Simulation summary

Compound	Symmetry	Case	Method	Remark	Result
amorphous HfO$_2$ with 6.7 OH per 100 Å² of surface	-	bis(cyclopentadienyl)dimethylhafnium adsorbed on a full inhibitor layer of butanethiol (bound by BuSH + OH* → C4H9S* + H2O; 3.3 per nm²), 1.19 nm² slab cell, gas phase at 10 Pa	transition-state theory on rev-vdW-DF2//r²SCAN+rVV10	not checked against measurements; one patch of a glass that a learned potential made; with estimated vibrations	log10 θ$_{eq}$ of the intact molecule at 250 °C, neglecting reactions -8.9
α-cristobalite SiO$_2$(101) slab with a single-silanol surface coverage of 4.9 per nm²	-	ordered monolayer of the silanetriol C7H10O3Si (O-H* + R-Si(OH)3 → O-Si(OH)2R* + H2O, R = benzyl), packing density 2.45 molecules/nm², 1 per supercell	rev-vdW-DF2	this kind of calculation missed its lab check; such tilts were far too large; the silanes aren't cross-linked	chain tilt θ$_t$ away from the perpendicular to the surface 64 °
a single Mo adatom on Co(0001) with Zn in a quarter of its top layer	-	-	RPBE	not checked against measurements; the added element's arrangement is assumed	lowest-barrier direction's hop activation energy 1.121 eV; E$_a$ for exchange with a surface atom 1.382 eV
InGaZnO4	P2/m	Cr on Ga's site, with its cations ordered, in its lowest form at each charge	hybrid DFT (HSE06)	not checked against measurements	relaxation volume of the defect with charge 0 0.7 Å³
α-PbO2-type TiO2 with 2 Zn for Ti and 4 Ta for Ti in 12 formula units	-	lowest arrangement found, stress-free	HSE06 on r²SCAN+rVV10 geometries	the same calculation in r2SCAN+rVV10 missed its lab check; these methods wrongly put other TiO2 phases below rutile; the α-PbO2-type cell's phonons weren't tested	E − E$_{rutile}$ -9.7 meV per formula unit
decomposition of adsorbed SiF to F and Si adatoms over cobalt/silicon-terminated CoSi(100)	-	-	harmonic transition-state theory on RPBE//rev-vdW-DF2	-	log10 of the forward rate coefficient in s⁻¹ at 200 °C 4.9; log10 of the forward rate coefficient in s⁻¹ at 300 °C 6.3; log10 of the forward rate coefficient in s⁻¹ at 400 °C 7.2; 300 °C reverse rate constant per site at unit coverages, log10(k/s⁻¹) 6.8
amorphous In-Ga-Zn oxide (In:Ga:Zn = 5:1:6)	-	In atom (bonded to 5 O; to 6 O without the defect; 2.13 Å from the defect) at an O vacancy (charge 0; the missing O was bonded to 4 In; nearest metals In at 1.5 Å, In at 2.1 Å, In at 2.2 Å, In at 2.6 Å and Zn at 3.7 Å)	DFT (r2SCAN)	such values missed their lab check, which had only other elements; a learned potential made the glass	¹¹⁵In nuclear quadrupole coupling constant (C_Q) -183 MHz; quadrupolar asymmetry 0.70
reaction CClBr(g) + e⁻ → CBr⁻(g) + Cl(g)	-	-	B2GP-PLYP-D3(BJ)//ωB97X-D3(BJ)	not checked against measurements	thermochemical onset at 0 K 1.82 eV
Si	Fd-3m	Zr on Si's site at the intrinsic stacking fault on (111), charge 0, relative to its site in the bulk	r²SCAN (VASP)	not checked against measurements; a lower structure may be missing	segregation energy in a hexagonally stacked layer 0.4 Å from the fault centre -0.511 eV; segregation energy in a hexagonally stacked layer 2.8 Å from the fault centre 0.033 eV; site energy ΔE in a cubic (ABC) stacking environment, 3.6 Å from the central plane of the planar defect -0.519 eV; site energy ΔE in a cubic (ABC) stacking environment, 5.9 Å from the central plane of the planar defect 0.029 eV; site energy ΔE in a cubic (ABC) stacking environment, 9.8 Å from the central plane of the planar defect -0.001 eV
aqueous cleavage of the Si-N bond of SiF2-NH in the ring SiF2NH(SiH2NH)2 (a cluster model of silicon nitride) by water	-	3 additional explicit water molecules, pure water, associative pathway, not the lowest one found	r²SCAN-D4/SMD//B3LYP-D4	this method missed its lab check; ωB97M-V's Si-N barriers are far below those from measured etch rates	Gibbs free energy barrier at 25 °C (largest rise from the reactants or any preceding minimum) 52.5 kJ/mol
pyridine adsorbed on bare Ge(100), with buckled dimers (p(2×2))	-	coverage 0.78 per nm², intact	rev-vdW-DF2//r²SCAN+rVV10	the same calculation in r2SCAN+rVV10 missed its lab check	adsorption energy (negative if bound) -1.30 eV
non-crystalline In–Ga–Zn oxide with [In]:[Ga]:[Zn] = 3:1:1	-	In atom (bonded to 6 O; to 5 O without the defect; 2.62 Å from the defect) at interstitial H (charge -1; as a hydroxyl; nearest metals In at 2.6 Å, In at 2.6 Å, In at 3.2 Å, Ga at 3.3 Å and Zn at 3.7 Å)	DFT (r2SCAN)	not checked against measurements; a learned potential made the glass; metals trap two of the electrons, and in HSE06 such forms are almost never as stable as charge +1; without the cell's charged background, about 0.2 eV higher per unit of positive charge; with the core hole its sign may differ	initial-state In 1s binding energy relative to the average for indium in the defect-free film -0.06 eV; In 1s BE shift (initial state only, same atom, defective minus pristine) 0.04 eV
splitting of surface-bound TiBr into titanium and bromine adatoms on the Si-terminated (021) face of TiSi$_2$ in the C49 structure (a axis shortest, b axis longest)	-	-	RPBE//rev-vdW-DF2	this method puts whole depositions too far uphill	reaction energy with each species adsorbed separately 0.83 eV
capture of a free electron by vapor-phase PCl$_2$(NCO) with dissociation to PCl$_2$⁻ + NCO	-	-	CCSD(T)//ωB97X-D3(BJ)	not checked against measurements	thermochemical onset at 0 K 1.94 eV
Si-N bond breaking by H2O (HF-assisted, aqueous, Si3N4 cluster model Si(NHSiH$_3$)$_2$(OH)-NHSiH$_3$)	-	associative attack at 1 molar etchant, with 3 more water molecules included explicitly	LC-ωPBE-D3(BJ)/SMD//B3LYP-D4	this method missed its lab check	ΔG(separated reactants → reactant complex) at 25 °C 24.6 kJ/mol; ΔG‡(TS1) vs. separated reactants (Si–O formation, 25 °C) 65.2 kJ/mol; ΔG$_{IM}$ relative to the sum of the isolated reactants (adduct intermediate, T = 25 °C) 48.5 kJ/mol; ΔG(separated reactants → product complex) at 25 °C -21.5 kJ/mol
HfZrO4	Pc	vacancy of Zr, net spin 1 μB at charge -1 and 0 μB at charge -2	DD-r²SCAN + one-dimensional multiphonon theory with HSE06 coupling	the host also self-traps holes; from an extrapolated curve; near or past the s-wave limit, so it only shows fast capture; such values missed their lab check badly, and real capture can be far faster	hole capture cross section by direct multiphonon emission at 300 K for the defect in charge state -2 2.7e-14 cm²
β-Si3N4	P63/m	interstitial Au, net spin 0 μB at charge +1 and 1 μB at charge 0	hybrid DFT (HSE06)	such energies were too low in their lab check	vertical optical emission energy, conduction band to defect, charge +1 before capture 1.47 eV; vertical optical transition energy for electron ionization at q = 0 3.40 eV; vertical emission energy for radiative hole capture at charge state 0 2.37 eV; vertical hole photoionization energy of the defect in charge state +1 4.30 eV
gas-phase abstraction reaction of H atoms with SiH$_2$Cl$_2$ to give SiHCl$_2$ and H$_2$	-	-	ωB97X-D3(BJ)	-	bond length r(Si–H) (reactant 1, reacting bond) 1.47 Å; Mayer bond order (MBO) of the reactive Si–H bond in the first reactant 0.94; q(Si) (Hirshfeld, reactant 1) 0.35 e
trimethyl(pyrrolidino)silane adsorbed on amorphous Si2N2O with 1.7 NH2, 3.4 OH and 3.4 NH per nm²	-	molecular adsorbate, areal density 0.85 nm⁻²	rev-vdW-DF2//r²SCAN+rVV10	not checked against measurements; one small patch, and a learned potential made the glass; the surface is metastable, as it has a lower form	adsorption energy (negative if bound) -0.86 eV
interstitial H near the interface of GeO2 on Ge(001)	-	3.7 Å into the amorphous GeO2 from interface 1, bonded to 1 O at charge +1, bonded to 1 O at charge -1	DFT (r2SCAN)	one site in one model; shallow levels aren't counted	charge state stable for all Fermi levels in the Ge band gap 1 e
gaseous RuCl2(CO)2	-	name: dicarbonyldichlororuthenium	CCSD(T)//ωB97X-D3(BJ)	not checked against measurements	first vertical ionization energy 9.63 eV; vertical electron affinity 2.10 eV; electron affinity E(optimized neutral) − E(optimized anion) 3.29 eV; vertical electron detachment energy of the anion 4.67 eV
Cl on O's site in amorphous In-Ga-Zn oxide (In:Ga:Zn = 1:3:6)	-	-	hybrid DFT (HSE06)	a learned potential made the glass; not checked against measurements; some of its traps are shallow in r2SCAN, and may ionise in a larger cell	standard deviation among sites of the thermodynamic charge transition level (+1/-1) 0.43 eV
N on Se's site in free-standing monolayer 2H-MoSe2	-	-	rev-vdW-DF2	a lower bound, as the guest's own compounds aren't counted; not checked against measurements	ΔE$_f$, neutral charge state, Mo-rich, N supplied by N$_2$ gas 0.40 eV; ΔE$_f$, neutral charge state, Se-rich, N supplied by N$_2$ gas 1.33 eV
gaseous SiCl2(SH)	-	name: dichloro(sulfanyl)silicon	ωB97X-D3(BJ)	-	ZPE correction 0.367 eV; lowest harmonic frequency 137 cm^-1; ω$_{max}$ (harmonic) 2745 cm^-1